Computed values

trigonal Ag1 Ni2 Pt3 (P-3m1, no. 164) was studied in r2SCAN, where its bare plasma frequency ω_pl equals 6.70 eV, its Fermi velocity v_F (rms) equals 6.24 ×10⁵ m/s, its ρ_0λ product equals 7.93 ×10⁻¹⁶ Ω m², its plasma frequency along the direction where it is lowest equals 4.83 eV, its largest principal plasma frequency equals 7.46 eV and its best-axis ρλ equals 6.65 ×10⁻¹⁶ Ω m².
monoclinic Ag3 Ga1 Mg2 (P2/m, no. 10) was studied in r2SCAN, where its bare plasma frequency ω_pl equals 6.78 eV, its Fermi velocity v_F (rms) equals 10.9 ×10⁵ m/s, its ρ_0λ product equals 12.4 ×10⁻¹⁶ Ω m², its plasma frequency along the direction where it is lowest equals 6.46 eV, its largest principal plasma frequency equals 7.19 eV and its best-axis ρλ equals 11.1 ×10⁻¹⁶ Ω m².
Within r2SCAN, hexagonal Al3 Rh1 Ti2 (P63/mmc, no. 194) is found to have a bare plasma frequency ω_pl of 2.49 eV, a Fermi velocity v_F (rms) of 2.92 ×10⁵ m/s, a ρ_0λ product of 25.4 ×10⁻¹⁶ Ω m², a plasma frequency along the direction where it is lowest of 2.23 eV, a largest principal plasma frequency of 2.95 eV and a best-axis ρλ of 19.1 ×10⁻¹⁶ Ω m².
Within r2SCAN, Hf3N (P6322) is found to have a bare plasma frequency ω_pl of 2.03 eV, a Fermi velocity v_F (rms) of 3.51 ×10⁵ m/s, a ρ_0λ product of 43.4 ×10⁻¹⁶ Ω m², a plasma frequency along the direction where it is lowest of 1.44 eV, a largest principal plasma frequency of 2.88 eV and a best-axis ρλ of 22.2 ×10⁻¹⁶ Ω m².
Cs2In3 (I4/mmm) was studied in r2SCAN, where its bare plasma frequency ω_pl equals 0.47 eV, its Fermi velocity v_F (rms) equals 3.49 ×10⁵ m/s, its ρ_0λ product equals 953 ×10⁻¹⁶ Ω m², its plasma frequency along the direction where it is lowest equals 0.13 eV, its largest principal plasma frequency equals 0.57 eV and its best-axis ρλ equals 680 ×10⁻¹⁶ Ω m².
cubic Ba2CmReO6 (Fm-3m, no. 225) was studied in r2SCAN, where its bare plasma frequency ω_pl equals 1.90 eV, its Fermi velocity v_F (rms) equals 2.39 ×10⁵ m/s, its ρ_0λ product equals 33.7 ×10⁻¹⁶ Ω m² and its transport spin polarization equals -100 %.
orthorhombic Al4 Pu1 (Imma, no. 74) was studied in r2SCAN, where its bare plasma frequency ω_pl equals 1.72 eV, its Fermi velocity v_F (rms) equals 1.82 ×10⁵ m/s, its ρ_0λ product equals 35.3 ×10⁻¹⁶ Ω m², its plasma frequency along the direction where it is lowest equals 1.57 eV, its largest principal plasma frequency equals 1.96 eV and its best-axis ρλ equals 30.1 ×10⁻¹⁶ Ω m².
Within r2SCAN, rhombohedral Cu7 Y2 (R-3m, no. 166) is found to have a bare plasma frequency ω_pl of 3.85 eV, a Fermi velocity v_F (rms) of 3.76 ×10⁵ m/s, a ρ_0λ product of 13.7 ×10⁻¹⁶ Ω m², a plasma frequency along the direction where it is lowest of 3.48 eV, a largest principal plasma frequency of 4.51 eV and a best-axis ρλ of 11.2 ×10⁻¹⁶ Ω m².
Mg2Rh3In (P4/mmm) was studied in r2SCAN, where its bare plasma frequency ω_pl equals 5.92 eV, its Fermi velocity v_F (rms) equals 7.31 ×10⁵ m/s, its ρ_0λ product equals 10.6 ×10⁻¹⁶ Ω m², its plasma frequency along the direction where it is lowest equals 5.45 eV, its largest principal plasma frequency equals 6.14 eV and its best-axis ρλ equals 9.67 ×10⁻¹⁶ Ω m².
orthorhombic C2 Fe1 Ho1 (Amm2, no. 38) was studied in r2SCAN, where its bare plasma frequency ω_pl equals 3.05 eV, its Fermi velocity v_F (rms) equals 3.37 ×10⁵ m/s, its ρ_0λ product equals 18.9 ×10⁻¹⁶ Ω m², its plasma frequency along the direction where it is lowest equals 2.33 eV, its largest principal plasma frequency equals 3.66 eV and its best-axis ρλ equals 13.4 ×10⁻¹⁶ Ω m².
hexagonal Hf1 Zn3 (P63/mmc, no. 194) was studied in r2SCAN, where its bare plasma frequency ω_pl equals 4.55 eV, its Fermi velocity v_F (rms) equals 5.23 ×10⁵ m/s, its ρ_0λ product equals 13.8 ×10⁻¹⁶ Ω m², its plasma frequency along the direction where it is lowest equals 4.41 eV, its largest principal plasma frequency equals 4.62 eV and its best-axis ρλ equals 13.7 ×10⁻¹⁶ Ω m².
Within r²SCAN+rVV10, monoclinic Bi4 Sc2 Sr3 (C2/m, no. 12) is found to have a bare plasma frequency ω_pl of 1.38 eV, a Fermi velocity v_F (rms) of 2.32 ×10⁵ m/s, a ρ_0λ product of 73.1 ×10⁻¹⁶ Ω m², a plasma frequency along the direction where it is lowest of 0.57 eV, a largest principal plasma frequency of 2.10 eV and a best-axis ρλ of 38.6 ×10⁻¹⁶ Ω m².
cubic Cr1 Ga1 Mn1 Pt1 (F-43m, no. 216) was studied in r2SCAN, where its bare plasma frequency ω_pl equals 5.01 eV, its Fermi velocity v_F (rms) equals 4.22 ×10⁵ m/s, its ρ_0λ product equals 9.95 ×10⁻¹⁶ Ω m² and its transport spin polarization equals 22 %.
monoclinic Ag5 Ba12 Pt2 (C2/m, no. 12) was studied in r2SCAN, where its bare plasma frequency ω_pl equals 1.56 eV, its Fermi velocity v_F (rms) equals 2.53 ×10⁵ m/s, its ρ_0λ product equals 55.4 ×10⁻¹⁶ Ω m², its plasma frequency along the direction where it is lowest equals 1.45 eV, its largest principal plasma frequency equals 1.74 eV and its best-axis ρλ equals 47.0 ×10⁻¹⁶ Ω m².
orthorhombic In6 Ir1 Sr1 (Pmma, no. 51) was studied in r2SCAN, where its bare plasma frequency ω_pl equals 3.58 eV, its Fermi velocity v_F (rms) equals 6.91 ×10⁵ m/s, its ρ_0λ product equals 27.9 ×10⁻¹⁶ Ω m², its plasma frequency along the direction where it is lowest equals 3.08 eV, its largest principal plasma frequency equals 4.16 eV and its best-axis ρλ equals 22.3 ×10⁻¹⁶ Ω m².
Within r2SCAN, Mg8CuZn2 (C2/m) is found to have a bare plasma frequency ω_pl of 6.33 eV, a Fermi velocity v_F (rms) of 9.82 ×10⁵ m/s, a ρ_0λ product of 12.6 ×10⁻¹⁶ Ω m², a plasma frequency along the direction where it is lowest of 6.12 eV, a largest principal plasma frequency of 6.48 eV and a best-axis ρλ of 12.0 ×10⁻¹⁶ Ω m².